DFT results

- MnVSe$_3$ in P2$_1$/m, monoclinic: rVV10 atomic volume 20.2 A^3/atom
- Mg2PdAl in P4/mmm, -2.4% uniaxial strain along [100]: DFT (LDA) atomic volume 16.3 A^3/atom
- Hf$_8$Ir$_4$As$_3$P in Cm, monoclinic: DFT-PBEsol atomic volume 18.1 A^3/atom
- Pt$_{10}$GaPb in Pmmm, orthorhombic: DFT-PBEsol atomic volume 15.5 A^3/atom